Computed values

With DFT-r2SCAN, we obtain for a Ta_Si^{0} center (site 4 of 4) in TaSi2C3 (#156) (48-atom supercell) an average outward displacement of the defect's nearest neighbors of 0.114 angstrom and a maximum displacement of a host atom from its unrelaxed position of 0.129 angstrom.
With DFT-PBEsol, we obtain for a Ni_Co^{0} center in Ru2CoNiAl4 (#166) (32-atom supercell) an average outward displacement of the defect's nearest neighbors of 0.024 angstrom and a maximum displacement of a host atom from its unrelaxed position of 0.025 angstrom.
With DFT-PBEsol, we obtain for a Va_Zn^{0} center (site 1 of 3) in ordered Mg0.5Zn0.5O (#156) (36-atom supercell) an average outward displacement of the defect's nearest neighbors of 0.252 angstrom and a maximum displacement of a host atom from its unrelaxed position of 0.258 angstrom.
With DFT-r2SCAN, we obtain for a Va_N^{0} center (next to 4 Sc and 2 Y) in YSc3AlN5 (#8) (50-atom supercell) an average outward displacement of the defect's nearest neighbors of 0.071 angstrom and a maximum displacement of a host atom from its unrelaxed position of 0.099 angstrom.
Calculations on a Va_C^{0} center (next to 3 Nb and 3 Ta) in HfTa2Nb2C5 (#8) (30-atom supercell) with DFT-r2SCAN yield an average outward displacement of the defect's nearest neighbors of 0.115 angstrom and a maximum displacement of a host atom from its unrelaxed position of 0.129 angstrom.
Calculations on a Va_Ge^{0} center (6-fold site) in TiReGe (#157) (27-atom supercell) with DFT-PBE yield an average outward displacement of the defect's nearest neighbors of -0.177 angstrom and a maximum displacement of a host atom from its unrelaxed position of 0.231 angstrom.
With DFT-r2SCAN, we obtain for a neutral Pb vacancy (site 4 of 5) in Pb5HfTi4O15 (Cm) (25-atom cell) an average outward displacement of the defect's nearest neighbors of 0.067 angstrom and a maximum displacement of a host atom from its unrelaxed position of 0.210 angstrom.
Calculations on an As_In^{0} center (site 6 of 6) in ordered InP0.5As0.5 (#6) (24-atom supercell) with DFT-PBEsol yield an average outward displacement of the defect's nearest neighbors of -0.023 angstrom and a maximum displacement of a host atom from its unrelaxed position of 0.054 angstrom.
Calculations on a Va_Zr^{0} center (site 1 of 2) in ordered Zr1.5Ti0.5N (#38) (24-atom supercell) with DFT-PBE yield an average outward displacement of the defect's nearest neighbors of 0.085 angstrom and a maximum displacement of a host atom from its unrelaxed position of 0.143 angstrom.
Calculations on a Va_Li^{0} center (14-fold site) in Li2Ga (#63) (36-atom supercell) with DFT-r2SCAN yield an average outward displacement of the defect's nearest neighbors of -0.138 angstrom and a maximum displacement of a host atom from its unrelaxed position of 0.731 angstrom.
Calculations on a Va_Mg^{0} center (site 1 of 3) in Mg3CdZn2O6 (#6) (24-atom supercell) with DFT-PBE yield an average outward displacement of the defect's nearest neighbors of 0.254 angstrom and a maximum displacement of a host atom from its unrelaxed position of 0.330 angstrom.
With DFT-PBEsol, we obtain for an Al_Ga^{0} center in ordered Ga0.5Al0.5P (#115) (32-atom supercell) an average outward displacement of the defect's nearest neighbors of 0.005 angstrom and a maximum displacement of a host atom from its unrelaxed position of 0.005 angstrom.
With DFT-PBE, we obtain for a neutral S vacancy (site 2 of 2) in Cd3S2Se (P3m1) (24-atom cell) an average outward displacement of the defect's nearest neighbors of -0.116 angstrom and a maximum displacement of a host atom from its unrelaxed position of 0.746 angstrom.
Calculations on a Ba_Nb^{0} center in BaSrNb2O6 (#123) (30-atom supercell) with DFT-PBE yield an average outward displacement of the defect's nearest neighbors of 0.279 angstrom and a maximum displacement of a host atom from its unrelaxed position of 0.938 angstrom.
Calculations on a Va_Ge^{0} center in Fe3Ge (#221) (32-atom supercell) with DFT-PBEsol yield an average outward displacement of the defect's nearest neighbors of -0.053 angstrom and a maximum displacement of a host atom from its unrelaxed position of 0.053 angstrom.
Calculations on a Va_Ge^{0} center in germanium disulfide (#122) (24-atom supercell) with DFT-PBE yield an average outward displacement of the defect's nearest neighbors of -0.661 angstrom and a maximum displacement of a host atom from its unrelaxed position of 0.946 angstrom.
With DFT-PBEsol, we obtain for a neutral C vacancy in ScTaC2 (P63/mmc) (32-atom cell) an average outward displacement of the defect's nearest neighbors of 0.037 angstrom and a maximum displacement of a host atom from its unrelaxed position of 0.161 angstrom.
Calculations on a Va_In^{0} center in indium nitride (36-atom supercell) with DFT-PBEsol yield an average outward displacement of the defect's nearest neighbors of 0.223 angstrom and a maximum displacement of a host atom from its unrelaxed position of 0.295 angstrom.
With DFT-PBEsol, we obtain for a Va_In^{0} center (next to 8 In and 4 La) in LiLaIn6 (#123) (32-atom supercell) an average outward displacement of the defect's nearest neighbors of -0.028 angstrom and a maximum displacement of a host atom from its unrelaxed position of 0.059 angstrom.
With DFT-PBEsol, we obtain for a Va_W^{0} center in hexagonal tungsten disilicide (#180) (27-atom supercell) an average outward displacement of the defect's nearest neighbors of -0.060 angstrom and a maximum displacement of a host atom from its unrelaxed position of 0.124 angstrom.
With DFT-PBE, we obtain for a Ga_Al^{0} center (site 1 of 2) in ScGaAl2O6 (#146) (40-atom supercell) an average outward displacement of the defect's nearest neighbors of 0.064 angstrom and a maximum displacement of a host atom from its unrelaxed position of 0.080 angstrom.
With PBE+D3(BJ), we obtain for a neutral S vacancy in WS2 (P63/mmc) (under -1.5% of biaxial strain in the (0001) plane, 24-atom cell) an average outward displacement of the defect's nearest neighbors of -0.044 angstrom and a maximum displacement of a host atom from its unrelaxed position of 0.053 angstrom.
With DFT-r2SCAN, we obtain for a neutral Ga vacancy in LuGa3 (Pm-3m) (32-atom cell) an average outward displacement of the defect's nearest neighbors of -0.039 angstrom and a maximum displacement of a host atom from its unrelaxed position of 0.069 angstrom.
Calculations on a W_Mo^{0} center in ordered W0.5Mo0.5S2 (#160) (24-atom supercell) with PBE+D3(BJ) yield an average outward displacement of the defect's nearest neighbors of 0.001 angstrom and a maximum displacement of a host atom from its unrelaxed position of 0.005 angstrom.
Calculations on a neutral S vacancy (site 5 of 6) in WMoS3Te (P3m1) (36-atom cell) with PBE+D3(BJ) yield an average outward displacement of the defect's nearest neighbors of 0.015 angstrom and a maximum displacement of a host atom from its unrelaxed position of 0.084 angstrom.
Calculations on a Va_Fe^{0} center in Co4Al3Fe (#229) (32-atom supercell) with DFT-PBE yield an average outward displacement of the defect's nearest neighbors of 0.010 angstrom and a maximum displacement of a host atom from its unrelaxed position of 0.029 angstrom.
Calculations on a Va_S^{0} center in Cs2Na2TeS (#99) (24-atom supercell) with DFT-PBE yield an average outward displacement of the defect's nearest neighbors of 0.066 angstrom and a maximum displacement of a host atom from its unrelaxed position of 0.191 angstrom.
Calculations on a Si_Ti^{0} center in TiIrSi (#62) (24-atom supercell) with DFT-PBEsol yield an average outward displacement of the defect's nearest neighbors of 0.007 angstrom and a maximum displacement of a host atom from its unrelaxed position of 0.260 angstrom.
Calculations on a Va_As^{0} center in LiAuAsCl (#59) (32-atom supercell) with DFT-PBEsol yield an average outward displacement of the defect's nearest neighbors of -0.030 angstrom and a maximum displacement of a host atom from its unrelaxed position of 0.472 angstrom.
Calculations on a neutral Ge vacancy (site 2 of 3) in Ge3Si (R-3m) (under +1% of biaxial strain in the (0001) plane ({111} on the underlying cubic axes), 32-atom cell) with DFT-PBE yield an average outward displacement of the defect's nearest neighbors of -0.151 angstrom and a maximum displacement of a host atom from its unrelaxed position of 0.281 angstrom.
Calculations on a Ga_Al^{0} center (next to 4 N) in GaAlNAs (#156) (32-atom supercell) with DFT-PBEsol yield an average outward displacement of the defect's nearest neighbors of 0.079 angstrom and a maximum displacement of a host atom from its unrelaxed position of 0.095 angstrom.
With DFT-PBE, we obtain for a neutral Zr vacancy in OsZr (Pm-3m) (32-atom cell) an average outward displacement of the defect's nearest neighbors of 0.045 angstrom and a maximum displacement of a host atom from its unrelaxed position of 0.099 angstrom.